First-principles data

r²SCAN gives In on Hf's site in monoclinic HfO2 in P21/c (net spin 1 μB at charge 0 and 0 μB at charge -1) (remark: the same atoms are lower as another defect; depends on the cell's size; the host also self-traps holes; such energies were too low in their lab check) a vertical photoionization energy (hole release from charge 0) of 0.41 eV.